Calculated properties

* Ti3Ir2PdAl3 [P-62m]: SevenNet-l3i5 (machine-learned potential) shear modulus (VRH average) 41.41 GPa, modulus of elasticity (Hill average) 114.5 GPa, second-order elastic constant C11 247.0 GPa, second-order elastic constant C12 167.7 GPa, second-order elastic constant C13 125.3 GPa, second-order elastic constant C33 179.2 GPa
* SrYAu2Ga2 [P-3m1]: MACE-MPA-0 (machine-learned potential) shear modulus (VRH average) 29.61 GPa, modulus of elasticity (Hill average) 75.37 GPa, second-order elastic constant C11 122.7 GPa, second-order elastic constant C12 50.39 GPa, second-order elastic constant C13 29.75 GPa, second-order elastic constant C33 65.42 GPa
* TaCoAl [Imma]: MACE-MPA-0 (machine-learned potential) shear modulus (VRH average) 94.16 GPa, modulus of elasticity (Hill average) 243.2 GPa, Voigt-Reuss-Hill Poisson ratio ν_VRH 0.291, v_L (polycrystal) 5.501 km/s, isotropic aggregate V_S 2.985 km/s, elastic-constant Debye temperature T_D 411.6 K
* NbNi5 [F-43m]: PET-OMat-S (machine-learned potential) shear modulus (VRH average) 98.03 GPa, modulus of elasticity (Hill average) 253.6 GPa, second-order elastic constant C11 317.9 GPa, second-order elastic constant C12 148.3 GPa, second-order elastic constant C44 108.0 GPa, Voigt-Reuss-Hill Poisson ratio ν_VRH 0.294
* ordered Ba0.5Sr0.5NiO3 [Fm-3m]: PET-OMat-S (machine-learned potential) shear modulus (VRH average) 38.76 GPa, modulus of elasticity (Hill average) 103.6 GPa, maximum zone-centre phonon frequency ω_max of the modelled cell 472.3 cm⁻¹, Voigt-Reuss-Hill Poisson ratio ν_VRH 0.337, v_L (polycrystal) 5.210 km/s, isotropic aggregate V_S 2.586 km/s
* ZrAg2Ga [I4/mmm]: PET-OMAD-S (machine-learned potential) shear modulus (VRH average) 22.58 GPa, modulus of elasticity (Hill average) 63.09 GPa, second-order elastic constant C11 122.3 GPa, second-order elastic constant C12 99.21 GPa, second-order elastic constant C13 89.07 GPa, second-order elastic constant C33 120.0 GPa
* ScCu5 [P6/mmm]: SevenNet-0 (machine-learned potential) shear modulus (VRH average) 39.47 GPa, modulus of elasticity (Hill average) 105.5 GPa, second-order elastic constant C11 166.6 GPa, second-order elastic constant C12 79.81 GPa, second-order elastic constant C13 72.60 GPa, second-order elastic constant C33 188.3 GPa
* ordered K0.25Na0.25Li0.5BeSb0.5P0.5 [Cm]: DFT-r2SCAN shear modulus (VRH average) 28.72 GPa, modulus of elasticity (Hill average) 71.15 GPa, maximum zone-centre phonon frequency ω_max of the modelled cell 618.6 cm⁻¹, Voigt-Reuss-Hill Poisson ratio ν_VRH 0.238, v_L (polycrystal) 5.205 km/s, isotropic aggregate V_S 3.050 km/s
* Cu2HgSiSe4 [I-42m]: DFT (LDA) shear modulus (VRH average) 26.66 GPa, modulus of elasticity (Hill average) 71.73 GPa, second-order elastic constant C11 101.6 GPa, second-order elastic constant C12 67.76 GPa, second-order elastic constant C13 66.16 GPa, second-order elastic constant C33 93.14 GPa
* RbZnAlBr6 [P312]: DFT-PBEsol shear modulus (VRH average) 7.51 GPa, modulus of elasticity (Hill average) 19.68 GPa, second-order elastic constant C11 38.17 GPa, second-order elastic constant C12 16.19 GPa, second-order elastic constant C13 10.21 GPa
* CdSiCl6 [R-3]: PET-MAD-S 1.6+D3(BJ) (machine-learned potential) shear modulus (VRH average) 21.09 GPa, modulus of elasticity (Hill average) 53.67 GPa, second-order elastic constant C11 64.20 GPa, second-order elastic constant C12 20.59 GPa, second-order elastic constant C13 26.25 GPa, second-order elastic constant C33 82.93 GPa
* CaMg3As2N6 [P1]: PET-OMat-S (machine-learned potential) shear modulus (VRH average) 61.75 GPa, modulus of elasticity (Hill average) 157.8 GPa, maximum zone-centre phonon frequency ω_max of the modelled cell 823.0 cm⁻¹, mixing enthalpy with respect to Cmc21 Mg2AsN3 and Cmc21 Ca2AsN3 15.53 meV per atom, Voigt-Reuss-Hill Poisson ratio ν_VRH 0.278, v_L (polycrystal) 7.417 km/s
* Cs4Na4Po3Te [I4mm]: PET-MAD-S 1.6 (machine-learned potential) shear modulus (VRH average) 7.14 GPa, modulus of elasticity (Hill average) 18.27 GPa, maximum zone-centre phonon frequency ω_max of the modelled cell 177.7 cm⁻¹, mixing enthalpy with respect to P4/nmm CsNaPo and P4/nmm CsNaTe -0.381 meV per atom, Voigt-Reuss-Hill Poisson ratio ν_VRH 0.280, v_L (polycrystal) 2.265 km/s
* Ti3MoSi2 [Cmmm]: SevenNet-l3i5 (machine-learned potential) shear modulus (VRH average) 37.43 GPa, modulus of elasticity (Hill average) 103.1 GPa, Voigt-Reuss-Hill Poisson ratio ν_VRH 0.377, v_L (polycrystal) 5.907 km/s, isotropic aggregate V_S 2.627 km/s, elastic-constant Debye temperature T_D 357.2 K
* La2NbAsO8 [I-4m2]: DFT-PBEsol shear modulus (VRH average) 34.42 GPa, modulus of elasticity (Hill average) 93.89 GPa, maximum zone-centre phonon frequency ω_max of the modelled cell 871.7 cm⁻¹, mixing enthalpy with respect to I41/amd LaNbO4 and I41/amd LaAsO4 0.209 meV per atom, Voigt-Reuss-Hill Poisson ratio ν_VRH 0.364, v_L (polycrystal) 5.612 km/s
* AlAsSnSe [P3m1]: rVV10 shear modulus (VRH average) 17.67 GPa, modulus of elasticity (Hill average) 44.57 GPa, second-order elastic constant C11 83.17 GPa, second-order elastic constant C12 21.42 GPa, second-order elastic constant C13 17.97 GPa, second-order elastic constant C33 31.25 GPa